Computed values

HSE06 on r2SCAN geometries gives an O atom (bonded to 2 Ga and 1 Zn; 2.94 Å from the defect) at interstitial H (charge -1; as H on metal; nearest metals Ga at 1.7 Å, Zn at 1.7 Å, Zn at 3.4 Å, In at 3.6 Å and Zn at 3.6 Å) in a-InGaZnO4 (low density, 4.75 g/cc) (remark: such values missed their lab check; a learned potential made the glass; usually not the lowest form at this charge; the sign means little, as η is near 1) a nuclear quadrupole coupling constant C_Q of ¹⁷O of -4.63 MHz.